Computed values

Compound	Symmetry	Method	Remark	Formation enthalpy [eV atom⁻¹]
MgPb2Sn2S5	R3m	optB86b-vdW	doubtful: it includes the strain energy of another functional's geometry	-0.80
orthorhombic ScAl2N3	Imm2	PBEsol	-	-1.50
GeSi5	Imm2	PBEsol	-	0.01
rhombohedral Li2MoBr6	R-3	r2SCAN	doubtful: it includes the strain energy of another functional's geometry	-1.27
orthorhombic CoNi3Si8	Cmmm	SOGGA	-	-0.58
rhombohedral SnZnS2	R3m	LDA	-	-0.54
Mn2FeMoO6	R3	PBEsol	doubtful	-1.56
tetragonal Zn5Tl2S8	I-4m2	PBEsol	-	-0.57
Mg6ZnO7	I4/mmm	r2SCAN	-	-2.83
PtCuAl2	P-6m2	vdW-DF2	doubtful: it includes the strain energy of another functional's geometry	-0.36
monoclinic Cs3RbCu2P2	Pm	PBEsol+D3(BJ)	-	-0.36
trigonal YZr3Al8	P3m1	N12	-	-0.55
monoclinic Sn2Ge2SSe3	Pm	rVV10	-	-0.40
trigonal LiInS2	P3m1	PET-OMat-S (machine-learned potential)	-	-0.88
tetragonal Hf3Pt2Au	P4/mmm	PET-OMat-S (machine-learned potential)	-	-0.81
tetragonal Ba2ZrPbO6	I4/m	LDA	doubtful: it includes the strain energy of another functional's geometry	-2.92
tetragonal ScRhPtIn	I-4m2	vdW-DF-cx	doubtful: it includes the strain energy of another functional's geometry	-0.88
BaPtO3	Cmcm	r2SCAN	-	-1.64
trigonal Hf2Ti2C	P-3m1	MACE-MPA-0 (machine-learned potential)	-	-0.34
tetragonal LaCoIrGe2	I-4m2	r²SCAN-L	-	-0.67
hexagonal BaSn2	P6_3/mmc	HSE06	-	-0.60
rhombohedral RbBa2O6At	R-3	LDA	-	-2.02
tetragonal MgY2	P4/mmm	PET-MAD-S 1.6 (machine-learned potential)	-	-0.06
rhombohedral GaAl3N3As	R3m	r2SCAN	-	-0.79
orthorhombic Ti3TaNb2W3Al3	Cmm2	TM	doubtful: it includes the strain energy of another functional's geometry	-0.23
rhombohedral PbZnSe2	R3m	r²SCAN+rVV10	-	-0.63
trigonal TaNi2P2	P-3m1	r2SCAN	-	-0.69
rhombohedral Ga7Sb5As2	R3m	PET-MAD-S 1.6 (machine-learned potential)	-	-0.27
ZrAu	P4/nmm	AM05	doubtful: it includes the strain energy of another functional's geometry	-0.56
Pd2B	P63/mmc	r2SCAN	-	-0.12
Cs2RbSbF6	Fm-3m	LDA	-	-2.96
IrAlS	Pmn21	r2SCAN	-	-0.62